{"formula": "PN2H (phospham)", "sg": "No. 9", "xc": "DFT-r2SCAN", "high-frequency dielectric constant ε∞ (r2SCAN)": 3.59}
{"formula": "rhodium sesquioxide(III)", "xc": "DFT-r2SCAN", "high-frequency dielectric constant ε∞ (r2SCAN)": 14.47}
{"formula": "Rb2Pb2O3", "sg": "No. 199", "xc": "DFT-r2SCAN", "high-frequency dielectric constant ε∞ (r2SCAN)": 4.50}
{"formula": "double perovskite Cs2AgAsCl6", "xc": "DFT-r2SCAN", "high-frequency dielectric constant ε∞ (r2SCAN)": 4.51}
{"formula": "CuAl2Te3I", "sg": "No. 8", "xc": "DFT-r2SCAN", "high-frequency dielectric constant ε∞ (r2SCAN)": 6.83}
{"formula": "Sr2BiNbO6", "sg": "No. 14", "xc": "DFT-r2SCAN", "high-frequency dielectric constant ε∞ (r2SCAN)": 5.39}
{"formula": "K3BAs2", "sg": "No. 15", "xc": "DFT-r2SCAN", "high-frequency dielectric constant ε∞ (r2SCAN)": 4.45}
{"formula": "ZrOS (zirconium oxysulfide)", "sg": "No. 62", "xc": "DFT-r2SCAN", "high-frequency dielectric constant ε∞ (r2SCAN)": 6.83}
{"formula": "CaSnP2Se6", "sg": "No. 2", "xc": "DFT-r2SCAN", "high-frequency dielectric constant ε∞ (r2SCAN)": 8.03}
{"formula": "Cs2GeCl4", "sg": "No. 42", "xc": "DFT-r2SCAN", "high-frequency dielectric constant ε∞ (r2SCAN)": 3.38}
{"formula": "Na2TlAgF6", "sg": "No. 146", "xc": "DFT-r2SCAN", "high-frequency dielectric constant ε∞ (r2SCAN)": 2.33}
{"formula": "KLiHgS2", "sg": "P3m1", "xc": "DFT-r2SCAN", "high-frequency dielectric constant ε∞ (r2SCAN)": 5.16}
{"formula": "NaMg2InS4", "sg": "Cmmm", "xc": "DFT-r2SCAN", "high-frequency dielectric constant ε∞ (r2SCAN)": 5.16}
{"formula": "Li4UO5", "sg": "I4/m", "xc": "DFT-r2SCAN", "high-frequency dielectric constant ε∞ (r2SCAN)": 3.97}
{"formula": "Ca3PN", "sg": "No. 221", "xc": "DFT-r2SCAN", "high-frequency dielectric constant ε∞ (r2SCAN)": 7.33}
{"formula": "defect chalcopyrite cadmium gallium telluride", "sg": "No. 82", "xc": "DFT-r2SCAN", "high-frequency dielectric constant ε∞ (r2SCAN)": 8.71}
{"formula": "spinel magnesium orthogermanate", "xc": "DFT-r2SCAN", "high-frequency dielectric constant ε∞ (r2SCAN)": 3.17}
{"formula": "K3PdH3", "sg": "P4/mmm", "xc": "DFT-r2SCAN", "high-frequency dielectric constant ε∞ (r2SCAN)": 4.22}
{"formula": "La2BeO4", "sg": "No. 14", "xc": "DFT-r2SCAN", "high-frequency dielectric constant ε∞ (r2SCAN)": 4.51}
{"formula": "KCu3S2", "sg": "No. 12", "xc": "DFT-r2SCAN", "high-frequency dielectric constant ε∞ (r2SCAN)": 7.18}
{"formula": "BaTeO3 (barium tellurite)", "sg": "No. 160", "xc": "DFT-r2SCAN", "high-frequency dielectric constant ε∞ (r2SCAN)": 4.47}
{"formula": "LiZnP (lithium zinc phosphide)", "sg": "No. 216", "xc": "DFT-r2SCAN", "high-frequency dielectric constant ε∞ (r2SCAN)": 8.74}
{"formula": "Sc2Te3 (scandium(III) telluride)", "sg": "No. 167", "xc": "DFT-r2SCAN", "high-frequency dielectric constant ε∞ (r2SCAN)": 12.07}
{"formula": "CaMg2AsN", "sg": "No. 123", "xc": "DFT-r2SCAN", "high-frequency dielectric constant ε∞ (r2SCAN)": 10.51}